At the HSE06 level, neutral V_Ru in orthorhombic Ta3NbW2Ru2 [Pmm2] (relative to the pure elements, supercell of 32 atoms) (remark: doubtful: it includes the strain energy of another functional's geometry) shows a formation energy of 3.3 eV.
According to MS-PBEl, neutral Al_Rh in tetragonal W2RhAl5 [P4/mmm] (relative to the pure elements, supercell of 32 atoms) (remark: doubtful: it includes the strain energy of another functional's geometry) has a formation energy of -0.7 eV.
At the HSE06 level, neutral Si_Sn in rhombohedral SnGeSi12 [R3m] (relative to the pure elements, supercell of 56 atoms) (remark: doubtful: it includes the strain energy of another functional's geometry) shows a formation energy of -0.7 eV.
According to PBEsol, neutral V_Al (site 2 of 6) in monoclinic TaNb3Al12 [P2/m] (relative to the pure elements, supercell of 32 atoms) has a formation energy of 2.8 eV.
According to PBEsol, neutral V_O (next to 2 Ge and 1 Si) in tetragonal GeSiO4 [I4_1md] (relative to the pure elements, supercell of 48 atoms) has a formation energy of 5.0 eV.
According to MACE-MPA-0 (machine-learned potential), neutral V_Au in tetragonal Ca2AuCu [P4/mmm] (relative to the pure elements, supercell of 32 atoms) has a formation energy of 1.6 eV.
According to LDA, neutral V_La (14-fold site) in trigonal La6CoTe2 [P31m] (relative to the pure elements, supercell of 27 atoms) (remark: doubtful: it includes the strain energy of another functional's geometry) has a formation energy of 2.0 eV.
According to r2SCAN, neutral Sc_Co in tetragonal Sc3CoZn2 [P4/mmm] (relative to the pure elements, supercell of 24 atoms) has a formation energy of 2.1 eV.
At the r2SCAN level, neutral Ru_Nb in tetragonal Nb2MoRu9 [P4/mmm] (relative to the pure elements, supercell of 48 atoms) shows a formation energy of 1.2 eV.
According to PBEsol, neutral Au_i in cubic PtAu7 [Fm-3m] (Pt-rich limit, 32-atom supercell) has a formation energy of 4.6 eV.
According to PBEsol, a neutral S vacancy (site 2 of 2) in Pb5S4Te [Immm] (30-atom cell, from the pure elements) has a formation energy of 2.1 eV.
According to HSE06, a neutral Sn vacancy (4-fold site) in Sr2Rh4Sn3Sb [P-4m2] (30-atom cell, from the pure elements) (remark: doubtful: it includes the strain energy of another functional's geometry) has a formation energy of 2.0 eV.
At the PET-OMat-S (machine-learned potential) level, neutral V_Ni (next to 4 Fe, 4 Ni and 4 Pt) in tetragonal Fe2Pt3Ni3 [I4_122] (relative to the pure elements, supercell of 32 atoms) shows a formation energy of 1.7 eV.
At the r2SCAN level, a neutral Zn-on-Mg antisite in Ca2Mg3Zn [R-3m] (24-atom cell, from the pure elements) shows a formation energy of -0.1 eV.
At the HSE06 level, a neutral Sb-on-P antisite in Al4P2AsSb [Amm2] (48-atom cell, from the pure elements) (remark: doubtful: it includes the strain energy of another functional's geometry) shows a formation energy of 0.9 eV.
According to rVV10, neutral Bi_Te (site 3 of 8) in trigonal Bi2Sb4SeTe8 [P3m1] (relative to the pure elements, supercell of 45 atoms) has a formation energy of 1.1 eV.